Simulation summary

According to r2SCAN+rVV10, a 6-atom Sb cluster on Pt(111) (lowest flat-lying form) (remark: the program warned about an electronic state) has a minimum Sb-Sb interatomic distance in the cluster of 3.25 Å, a nearest-neighbor distance to a surface Pt atom of 2.53 Å, a Σq_Bader over the cluster atoms of 3.67 e, a total Hirshfeld spin moment of the cluster of 0.0 μ_B and a cluster/support interaction energy with the isolated cluster kept at its adsorbed geometry (positive for attraction) of 21.47 eV.